DD-PBE0 on HSE06 geometries predicts that the point defect O(i) in cubic In2O3 (charge -1, spin 1/2, about C1 symmetry, nucleus: In with 7 O at 2.15 to 2.33 Å, 2.15 Å from the atom with the most spin) (remark: this charge is never the stable one) has a quadrupole coupling eQVzz/h of ¹¹⁵In of 136 MHz and a net spin on the atom (in its Voronoi cell) of -0.006 electrons.